Cu2GeS4 (No. 164) | PBEsol | density 4.43 g/cm³ | states at Fermi level 0.29 per eV per atom
ZrNiH3 (Cmcm) | r2SCAN | density 6.45 g/cm³ | energy above competing phases -99 meV/atom | cohesive energy 3.95 eV/atom | states at Fermi level 0.25 per eV per atom
Pd2Te2I (P-3m1) | r2SCAN+rVV10 | density 7.48 g/cm³ | energy above competing phases 157 meV/atom | cohesive energy 3.27 eV/atom | states at Fermi level 0.70 per eV per atom
1T-tantalum disulfide (No. 164) | optB86b-vdW | density 7.07 g/cm³ | energy above competing phases 21 meV/atom | states at Fermi level 0.50 per eV per atom [expt.: density 7.16 g/cm³ (1s, x-ray)]
K3NaBe2F8 (No. 164) | r2SCAN+rVV10 | density 2.75 g/cm³ | energy above competing phases -4 meV/atom | cohesive energy 4.68 eV/atom
Sr4N2Te (No. 12) | r2SCAN | density 4.08 g/cm³ | cohesive energy 3.76 eV/atom
bismuth(III) oxide (No. 12) | r2SCAN | density 9.38 g/cm³ [expt.: Bi2O3 (bismite, P21/c): density 9.37 g/cm³]
CsMgAuTe2 (No. 119) | r2SCAN+rVV10 | density 6.33 g/cm³ | energy above competing phases 24 meV/atom | cohesive energy 3.16 eV/atom
LiBePdBr5 (No. 11) | r2SCAN+rVV10 | density 4.32 g/cm³ | energy above competing phases 44 meV/atom | cohesive energy 3.14 eV/atom
lithium tetrachlorozincate (No. 31) | r2SCAN+rVV10 | density 2.35 g/cm³ | cohesive energy 3.26 eV/atom
SrAu2Be2 (No. 139) | r2SCAN | density 8.99 g/cm³ | cohesive energy 3.60 eV/atom | states at Fermi level 0.389 per eV per atom
RuAl2 (No. 139) | r2SCAN+rVV10 | density 6.29 g/cm³ | cohesive energy 5.46 eV/atom | states at Fermi level 0.034 per eV per atom [expt.: RuAl2 (Fddd): density 6.206 g/cm³ (X-ray)]
CuBe3BS5 (C2221) | r2SCAN | density 3.04 g/cm³ | energy above competing phases 13 meV/atom | cohesive energy 4.52 eV/atom
CuZnAl (No. 189) | PBE | density 6.06 g/cm³ | energy above competing phases 76 meV/atom | cohesive energy 2.76 eV/atom | states at Fermi level 0.28 per eV per atom
Sr2GaPb (Amm2) | PBE | density 5.43 g/cm³ | energy above competing phases 36 meV/atom | cohesive energy 2.69 eV/atom | states at Fermi level 0.37 per eV per atom
SrSb2 (No. 11) | r2SCAN+rVV10 | density 5.74 g/cm³ | energy above competing phases -7 meV/atom | cohesive energy 3.31 eV/atom | states at Fermi level 0.03 per eV per atom
Hg2SnSe4 (I-4) | optB86b-vdW | density 6.98 g/cm³ | energy above competing phases 8 meV/atom [expt.: density 7.03 g/cm³ (thiogallate (defect chalcopyrite))]
CoSn3PO4 (No. 160) | r2SCAN+rVV10 | density 6.64 g/cm³ | energy above competing phases 4 meV/atom | cohesive energy 4.83 eV/atom
MoSiN2S (No. 156) | r2SCAN | density 4.71 g/cm³ | cohesive energy 5.55 eV/atom
Ca2Mg2Hg (No. 139) | r2SCAN | density 3.62 g/cm³ | energy above competing phases 245 meV/atom | cohesive energy 1.69 eV/atom | states at Fermi level 0.67 per eV per atom
RhIrSn2 (No. 164) | r2SCAN | density 11.49 g/cm³ | energy above competing phases 2 meV/atom | cohesive energy 5.14 eV/atom | states at Fermi level 0.37 per eV per atom
antiperovskite Mn3CuN (Pm-3m) | PBE | density 7.15 g/cm³ | energy above competing phases 27 meV/atom | cohesive energy 4.25 eV/atom | states at Fermi level 0.89 per eV per atom
LiRaI3 (No. 63) | r2SCAN+rVV10 | density 5.46 g/cm³ | energy above competing phases 10 meV/atom | cohesive energy 3.31 eV/atom
RuGaAl (No. 107) | r2SCAN | density 7.95 g/cm³ | energy above competing phases 27 meV/atom | cohesive energy 4.82 eV/atom | states at Fermi level 0.06 per eV per atom
BiMgO3F (Amm2) | r2SCAN | density 6.63 g/cm³ | energy above competing phases 108 meV/atom | cohesive energy 4.13 eV/atom
KPd3In2 (No. 191) | PBEsol | density 7.83 g/cm³ | states at Fermi level 0.46 per eV per atom
CsAu3 (No. 191) | PBE | density 8.70 g/cm³ | energy above competing phases -15 meV/atom | cohesive energy 2.71 eV/atom | states at Fermi level 0.22 per eV per atom
1T-TaSe2 (P-3m1) | vdW-DF3-opt2 | density 8.69 g/cm³ | energy above competing phases 20 meV/atom | states at Fermi level 0.52 per eV per atom [expt.: density 8.569 g/cm³ (1T)]
CaLa2InH (No. 123) | r2SCAN | density 5.48 g/cm³ | energy above competing phases 116 meV/atom | cohesive energy 3.38 eV/atom | states at Fermi level 0.79 per eV per atom
LaGe (Pnma) | r2SCAN+rVV10 | density 6.59 g/cm³ | states at Fermi level 0.73 per eV per atom
Sc3Zr (No. 194) | PBEsol | density 4.06 g/cm³ | states at Fermi level 1.96 per eV per atom
CuF3 (R-3c) | r2SCAN | density 4.53 g/cm³ | energy above competing phases -160 meV/atom | cohesive energy 3.30 eV/atom